Calculated properties

r2SCAN predicts that silicon-site beryllium (BeSi) in pentatitanium trisilicide (space group P63/mcm) (remark: not checked against measurements) has a defect formation energy of dissolved Be, chemical potentials fixed by bulk Be and bulk Si of 1.98 eV.
r2SCAN on r2SCAN+rVV10 geometries predicts that the adsorbed product of the step WCl5 → WCl4* + Cl* on Ti(0001) (clean surface) (adsorbed at an areal density of 0.84/nm²) (remark: the product may have lower forms) has a work function (WF) of the surface with the adsorbed species of 4.15 eV.
DD-r2SCAN + one-dimensional multiphonon theory with HSE06 coupling predicts that a complex of oxygen-site nitrogen and hydrogen in an interstitial position (N_{O}–H_{i}) in wurtzite zinc(II) oxide (space group P63mc) (net magnetization 1 μB (q = +3), 0 μB (q = +2)) (remark: one charge is never the lowest (negative U); the pair isn't bound at some charges; the repulsion is overstated; such values missed their lab check badly, and real capture can be far faster) has a hole capture cross section by direct multiphonon emission at 300 K for the defect in charge state +2 of 1.1e-20 cm².
HSE06 predicts that zinc-site niobium (NbZn) in zinc-blende ZnSe (space group F-43m) has a Nb–Se nearest-neighbour bond length for charge +3 of 2.40 angstrom, a displacement of Nb from the lattice site in charge state +3 of 0.07 angstrom, a Nb–Se nearest-neighbour bond length for charge +1 of 2.54 angstrom and a displacement of Nb from the lattice site in charge state +1 of 0.06 angstrom.
HSE06 on r2SCAN geometries gives an In atom (bonded to 6 O at 2.08 to 2.57 Å) in In-Ga-O in the amorphous phase (In:Ga at. ratio 1:5) (pristine structure from quench run 3) (remark: such values missed their lab check, which had only other elements; a learned potential made the glass) a ¹¹⁵In nuclear quadrupole coupling constant (C_Q) of -195 MHz.
r2SCAN gives an O atom (bonded to 1 In and 2 Zn at 1.91 to 2.05 Å) in In-Zn-O in the amorphous phase (In:Zn at. ratio 1:3) (pristine structure from quench run 6) (remark: such values missed their lab check; a learned potential made the glass) a ¹⁷O quadrupole coupling constant (C_Q) of 4.07 MHz and a quadrupolar asymmetry of 0.72.
PBE0-D3(BJ)/SMD//B3LYP-D4 gives the aqueous oxidation of the Si-H bond of Si-H on the dimer of a nine-atom cage cut from Si(100) and capped with H (a cluster model of silicon) by ClO⁻ (3 further explicit waters, etchant at 1 mol/L, multistep oxidation) (remark: this method missed its lab check) a relative Gibbs energy of the pre-reactive complex (25 °C, separated reactants as zero) of 31.1 kJ mol⁻¹, a relative Gibbs energy of TS1 (Si-O formation, 25 °C, separated reactants taken as zero) of 50.6 kJ mol⁻¹, a free energy of the adduct intermediate relative to the isolated reactants at 25 °C of 45.3 kJ mol⁻¹, a relative free energy of the second TS (reference: separated reactants), H–O bond forming as the Si–H and O–Cl bonds break, 25 °C of 70.2 kJ mol⁻¹ and a Gibbs free energy change from the separated reactants to the product complex at 25 °C of -357.5 kJ mol⁻¹.
r2SCAN predicts that cobalt hopping between interstitial positions in alpha-aluminium oxide (path: the lowest for long-range travel along one line, charge +3) (remark: a change of spin could lower the barrier; a doubtful electronic state; not checked against measurements) has a migration energy barrier of 2.93 eV and an activation volume for migration (positive when the barrier increases with pressure) of 5.7 Å3.
ωB97M-V/SMD//B3LYP-D4 predicts that OH⁻-mediated Al–O bond cleavage in the Al(OH)2(H2O)-OSi(OH)3 cluster model of aluminum silicate in aqueous solution (3 extra explicit H2O, [etchant] = 1 M, hydrolysis pathway) (remark: this method missed its lab check; the metal has fewer neighbors than in many solids, so may react far more easily than its film; the metal may hold too few waters; ωB97M-V's barriers on metals are below measured ones; forms with a further bridge, which can be much lower, were left out) has an overall free-energy barrier ΔG‡ (25 °C, largest climb from the reactants or any earlier minimum) of 52.4 kJ mol⁻¹ and a log₁₀(k_TST/s⁻¹) per bond (25 °C, [etchant] = 1 M) of 3.6.
DD-PBE0 on HSE06 geometries predicts that a complex of aluminum-site silicon and aluminum-site zirconium (SiAl–ZrAl) in 2H-aluminum nitride (charge 0, spin 1, about C1 symmetry, nucleus: N with 1 Si at 1.71 Å, 2 Al at 1.86 to 1.92 Å and 1 Zr at 2.18 Å, 2.18 Å from the atom with the most spin) has an isotropic ¹⁴N hfcc of 1.88 MHz, an axial part b of the ¹⁴N hyperfine interaction (A∥ = a_iso + 2b) of 1.02 MHz and a spin density integrated over the atom's Voronoi cell of 0.094 electrons.
r2SCAN gives an O atom (neighbours Ga at 1.89 Å (which has 4 O), Ga at 2.03 Å (5 O), Zn at 2.10 Å (4 O), In at 2.41 Å (4 O); 2.1 Å from the defect) at an O vacancy (charge +1; the missing O was bonded to 1 In and 2 Ga; nearest metals In at 1.4 Å, Ga at 2.0 Å, Ga at 2.4 Å, In at 3.3 Å and Zn at 3.5 Å) in a-In–Ga–Zn–O with cation ratio In:Ga:Zn = 2:3:1 (remark: not checked against measurements; a learned potential made the glass; this form is never the stable one in HSE06) an isotropic component of the ¹⁷O hyperfine tensor of -54.8 MHz, a principal ¹⁷O hyperfine coupling constant of smallest magnitude of -37.4 MHz, an oxygen-17 principal hyperfine parameter A of intermediate magnitude of -37.8 MHz and a principal ¹⁷O HFCC (largest in magnitude) of -89.3 MHz.
HSE06-D3(BJ)//r2SCAN+rVV10 predicts that the reaction O-ZnMe* + H → O-Zn(CH2)* + H2 (hydrogen abstraction by a radical; following O-H* + ZnMe2 → O-ZnMe* + CH4; the grafted Zn is bonded to one O of the surface) on SiO2(101) surface (α-cristobalite) bearing 4.9 OH/nm² as single silanols (surface cell area 1.63 nm²) (remark: not checked against measurements) has a binding energy before reaction (negative if bound) of -0.03 eV, a reaction energy with both reactants and products at infinite separation of 0.05 eV, an E(adsorbed products) − E(separated reactants), before desorption of -0.06 eV and a desorption energy of the gaseous product of 0.11 eV.
optB88-vdW//rev-vdW-DF2 predicts that CH3OH* dissociation to CH3O* + H* on O/Mo(110) with 8.0 O atoms/nm² (1.12 nm² surface supercell) (remark: the same calculation in rev-vdW-DF2 missed its lab check on clean surfaces' barriers; any barrier to entering the layer is left out) has an ETS relative to the gas-phase reactant of -0.29 eV.
HSE06 on r2SCAN geometries gives an H atom (of a hydroxyl; nearest O at 0.980 and 1.66 Å; its O has In at 2.09 Å (which has 6 O), In at 2.23 Å (5 O)) at interstitial H (charge -1; as a hydroxyl; nearest metals Ga at 2.4 Å, In at 2.5 Å, In at 2.6 Å, Ga at 2.6 Å and Ga at 2.8 Å) in amorphous In-Ga oxide (In:Ga = 1:1) (remark: such values missed their lab check, which had only other elements; a learned potential made the glass; it may ionize in a larger cell; metals trap two of the electrons, and in HSE06 such forms are almost never as stable as charge +1; includes a lasting rearrangement of the glass) a ²H C_Q of 0.235 MHz and a quadrupolar asymmetry of 0.04.
rev-vdW-DF2 predicts that an ordered monolayer of the alcohol C4H10O (R-OH → RO* + H*, R = butyl, H* on a surface anion) on bare monoclinic ZrO2(001) (3.73 molecules per nm², 1 per cell) (remark: this kind of calculation missed its lab check; such changes were mostly too negative; the surface may rebuild to a lower form) has a ΔΦ (vacuum level shift, no band bending) of -1.30 eV.
HSE06 gives F on O's site next to interstitial H in HfZrO4 (space group Pc) (on the O site with 1 Hf + 2 Zr neighbours at a mean 2.11 Å, net spin 0 μB at charge 0 and 1 μB at charge -1) (remark: one charge is never the lowest (negative U); the host also self-traps holes; such energies were too low in their lab check) a classical (Franck-Condon) emission energy for radiative hole capture at charge -1 of 4.30 eV.
r2SCAN+rVV10 on r2SCAN geometries gives the recoil ejection of Cl from the surface of initially bare Cu(110), then modified (added Cl: 16.7 per nm²) (kick along the outward normal to the Cl atom, which has 2 Cl-Cu bonds to the surface and lies 2.61 Å below the highest atom, 0.72 nm² cell at 0 K) (remark: the same calculation in r2SCAN missed its lab check on differences between elements' cohesive energies) a frozen-geometry removal energy E_rem of neutral Cl of 4.66 eV.
r2SCAN predicts that B on O's site in rhombohedral LaAlO3 (space group R-3c) (remark: the spin is unsure) has a m_loc(B), q = +2, PAW-sphere projection of 0.30 Bohr magnetons, a m_loc(B), q = -1, PAW-sphere projection of 0.58 Bohr magnetons and a m_loc(B), q = -2, PAW-sphere projection of 0.28 Bohr magnetons.
HSE06 gives a complex of arsenic-site oxygen and gallium-site silicon (OAs–SiGa) in zinc-blende gallium(III) arsenide (charge +1, spin 1/2, about C1 symmetry, nucleus: As with 4 Ga at 2.44 to 2.45 Å, 2.45 Å from the atom with the most spin) (remark: this charge is never the stable one) an arsenic-75 quadrupolar coupling constant CQ of 18.4 MHz, a η_EFG of 0.74, a spin density integrated over the atom's Voronoi cell of 0.068 electrons, a spin-up minus spin-down s occupation in the atom's PAW sphere of 0.004 electrons, a local p-channel spin population (PAW-sphere projection) of 0.028 electrons and a Nd↑ − Nd↓ in the atom's PAW sphere of 0.002 electrons.
PW6B95-D3(BJ)//ωB97X-D3(BJ) gives the protonolysis reaction TiBr3F(g) + HF(g) → TiBr2F2(g) + HBr(g) (remark: the same calculation in ωB97M-V missed its lab check on activation energies) a ΔH‡ (298 K, singlet path, vs. separated reactants) of 31.5 kJ mol⁻¹.
optB88-vdW//rev-vdW-DF2 predicts that SiH2I2 adsorbed on Co/Si-terminated CoSi(100) precovered with 20.5 Co per nm² (1.17 nm² cell) (remark: the same calculation in rev-vdW-DF2 missed its lab check on clean surfaces; an adsorbed state may be short-lived; it may split as it lands) has an energy of adsorption (negative = exothermic) of -1.46 eV.
PBEsol on rescaled r2SCAN geometries gives boron hopping between interstitial positions in dititanium nitride (space group P42/mnm) (remark: not checked against measurements) an Em (3D diffusion, without ZPE) of 2.82 eV and an Em for 3D diffusion (incl. r2SCAN ZPE) of 2.80 eV.
r2SCAN + transition-state theory with a kT/h prefactor gives an As–As bonded As dangling bond with two further Ga back-bonds, close to the Al2O3-on-As-terminated GaAs(001) interface (1.6 Å into the GaAs from interface 2, the lower As-terminated (001) face of GaAs against Al2O3, total charge 0, reaction: As-H → H in one of that atom's back bonds) (remark: one path at one site in one model; the bonds that change differ from those named; not checked against measurements) a log10 of the reverse-reaction rate per second with zero-point vibrational energy correction, 125 °C of 0.1 and a log10 of the reverse-reaction rate per second with zero-point vibrational energy correction, 400 °C of 5.5.
HSE06 ΔSCF on r2SCAN+rVV10 geometries predicts that a surface Ga atom (bonded to H and 3 N; 0.1 Å below the adsorbate-free surface's top heavy atom) beside reacted B2H6 (rearranged) on clean GaN(10-10) surface (adsorbed at an areal density of 1.01/nm²) (remark: its lab check passed, but had no case like this; its calibration, in a metal, may not carry over; other products may be lower) has a Ga 2p3/2 BE (vs. E_vac of the adsorbate-free surface, one-point calibration to experiment) of 1122.47 eV.